First-principles data

According to HSE06 ΔSCF on HSE06+D3(BJ) geometries, a Hf atom (bonded to 6 O at 1.96 to 2.23 Å; 4.9 Å from the defect's centre; 2.9 Å into the amorphous HfO2 from the interface) at interstitial H (charge +1; 1.7 Å into the amorphous HfO2 from the interface) in a stack of amorphous HfO2 on monolayer WSe2 (remark: atoms' shifts narrowly missed their lab check; one small model of the interface; includes a wider rearrangement of the stack; the frozen core made Hf's shifts 21% too large in test molecules) has a core-level Hf 4f binding-energy shift (relative to the same atom without the defect) of 0.10 eV.

At the PBEsol ΔSCF on HSE06 geometries level, a Hf atom (bonded to 1 H at 1.91 Å and 6 O at 2.04 to 2.19 Å; bonded to the added H; 3.3 Å into the amorphous HfO2 from the interface) at interstitial H (charge -1; 3.5 Å into the amorphous HfO2 from the interface) in a stack of amorphous Al2O3 capped with amorphous HfO2 (remark: atoms' shifts narrowly missed their lab check; one small model of the interface; includes a wider rearrangement of the stack; the frozen core made Hf's shifts 21% too large in test molecules) shows a core-level Hf 4f binding-energy shift (relative to the mean line inside the amorphous HfO2 without the defect) of -0.52 eV, an initial-state part of the Hf 4f shift (relative to the mean line inside the amorphous HfO2 without the defect) of -0.47 eV and a final-state (screening) part of the Hf 4f shift (relative to the mean line inside the amorphous HfO2 without the defect) of -0.05 eV.

According to r2SCAN ΔSCF, the Lu_{Hf} defect in monoclinic HfO2 (charge -1, atom: Hf with 7 O at 2.03 to 2.25 Å, 3.3 Å from the defect) (remark: such values missed their lab check, which had only other elements; the frozen core may make Hf's shifts 10 to 20% too large) has a core-level Hf 4f binding-energy shift (relative to the perfect crystal) of -0.30 eV, an initial-state part of the Hf 4f shift (relative to the perfect crystal) of -0.30 eV and a final-state (screening) part of the Hf 4f shift (relative to the perfect crystal) of 0.00 eV.

According to r2SCAN ΔSCF on HSE06+D3(BJ) geometries, a Hf atom (bonded to 7 O at 2.03 to 2.26 Å; 2.7 Å from the defect's centre; 4.8 Å into the amorphous HfO2 from the interface) at interstitial H (charge +1; 5.8 Å into the amorphous HfO2 from the interface) in a stack of amorphous HfO2 on monolayer WS2 (remark: atoms' shifts narrowly missed their lab check; one small model of the interface; the frozen core made Hf's shifts 21% too large in test molecules) has a core-level Hf 4f binding-energy shift (relative to the mean line inside the amorphous HfO2 without the defect) of 0.31 eV.

According to LAK ΔSCF on r2SCAN geometries, a Hf atom (bonded to 7 O at 2.02 to 2.32 Å; bonded to the added O; 3.0 Å into the monoclinic HfO2(001) from the electrode's outer plane) at interstitial O (1.9 Å into the monoclinic HfO2(001) from the electrode's outer plane) in a stack of monoclinic HfO2(001) between Ti3AlC(001) electrodes (remark: atoms' shifts narrowly missed their lab check; one small model of the interface; the stack's own moments are left out; without the defect, a final state screened by an electron from the metal, up to 1 eV under the poorly screened one; a final state screened by an electron from the metal, up to 1 eV under the poorly screened one; the frozen core made Hf's shifts 21% too large in test molecules) has a core-level Hf 4f binding-energy shift (relative to the same atom without the defect) of 0.18 eV.

According to PBEsol ΔSCF on r2SCAN geometries, a Hf atom (bonded to 5 O at 1.98 to 2.24 Å and 2 Pt at 3.03 to 3.06 Å; 3.6 Å from the defect's centre; 3.0 Å into the monoclinic HfO2(010) from the electrode's outer plane) at C on O's site (1.3 Å outside the electrode's outer plane) in a stack of Pt(111)/monoclinic HfO2(010)/Pt(111) stack (remark: atoms' shifts narrowly missed their lab check; one small model of the interface; atoms move off their sites; the frozen core made Hf's shifts 21% too large in test molecules) has a core-level Hf 4f binding-energy shift (relative to the same atom without the defect) of 0.16 eV, an initial-state part of the Hf 4f shift (relative to the same atom without the defect) of 0.25 eV and a final-state (screening) part of the Hf 4f shift (relative to the same atom without the defect) of -0.09 eV.

According to r2SCAN ΔSCF on HSE06 geometries, a Hf atom (bonded to 7 O at 2.04 to 2.29 Å; bonded to the added O; 3.1 Å into the amorphous HfO2 from the interface) at interstitial O (charge -2; 1.1 Å into the amorphous HfO2 from the interface) in a stack of amorphous HfO2 on amorphous SiO2 (remark: atoms' shifts narrowly missed their lab check; one small model of the interface; the frozen core made Hf's shifts 21% too large in test molecules) has a core-level Hf 4f binding-energy shift (relative to the mean line inside the amorphous HfO2 without the defect) of -0.19 eV.

According to LAK ΔSCF on r2SCAN geometries, a Hf atom (bonded to 4 O at 2.04 to 2.17 Å, 1 C at 2.07 Å and 1 N at 2.32 Å; bonded to the added C; 2.3 Å into the monoclinic HfO2(010) from the electrode's outer plane) at interstitial C (2.1 Å into the monoclinic HfO2(010) from the electrode's outer plane) in a stack of metal-insulator-metal stack of monoclinic (010) HfO2 with (001) TiN electrodes (remark: atoms' shifts narrowly missed their lab check; one small model of the interface; the stack has a lower, rebuilt form; includes a wider rearrangement of the stack; atoms move off their sites; without the defect, a final state screened by an electron from the metal, up to 1 eV under the poorly screened one; the frozen core made Hf's shifts 21% too large in test molecules) has a core-level Hf 4f binding-energy shift (relative to the same atom without the defect) of -0.41 eV.

At the HSE06 ΔSCF level, a Hf atom (bonded to 6 O at 1.99 to 2.15 Å; 3.7 Å from the defect's centre; 3.3 Å into the amorphous Hf0.5Zr0.5O2 from the interface) at interstitial H (charge +1; 4.6 Å into the amorphous Hf0.5Zr0.5O2 from the interface) in a stack of amorphous SiO2 capped with amorphous Hf0.5Zr0.5O2 (remark: atoms' shifts narrowly missed their lab check; one small model of the interface; the frozen core made Hf's shifts 21% too large in test molecules) shows a core-level Hf 4f binding-energy shift (relative to the mean line inside the amorphous Hf0.5Zr0.5O2 without the defect) of -0.04 eV.

According to r2SCAN ΔSCF on HSE06 geometries, a Hf atom (bonded to 5 O at 2.02 to 2.31 Å and 1 Ga at 3.13 Å; 2.0 Å from the defect's centre; 0.3 Å into the amorphous HfO2 from the interface) at an O vacancy (charge 0; 0.6 Å into the amorphous InGaZn4O7 from the interface) in a stack of amorphous InGaZn4O7 capped with amorphous HfO2 (remark: atoms' shifts narrowly missed their lab check; one small model of the interface; the frozen core made Hf's shifts 21% too large in test molecules) has a core-level Hf 4f binding-energy shift (relative to the same atom without the defect) of -0.06 eV.